First-principles data

When a N-for-O substitution (next to 2 Ru) in Sr2TiRuO6 in P4/mmm (site fraction 1/24) is calculated with r²SCAN (remark: doubtful: the average over energy may be far from the value at the Fermi level itself, and can even change the other way), the density of states within about 0.4 eV of the Fermi level is 0.290 states/eV per atom.
When CuCrF4 in Cmmm is calculated with GGA-PBE, the volume is 13 Å³/atom.